AlN (wurtzite), Zn content 8.33% and Hf content 8.33% of cation sites, film orientation (0001), biaxial strain -2%, one Al40Zn4Hf4N48 SQS, switching path: uniform, via layered hexagonal by HSE06 on r²SCAN+rVV10 geometries (remark: not checked against measurements) => switching barrier Eb 505.9 meV per formula unit
Ti-substituted Pca2₁ Hf0.25Zr0.75O2, 6.25% of cation sites, σ = 0, Zr23Hf7Ti2O64 SQS (one configuration), homogeneous P reversal through Pbcm, O anions traversing the metal planes by HSE06 on r²SCAN+rVV10 geometries (remark: not checked against measurements) => switching barrier Eb 157.8 meV per formula unit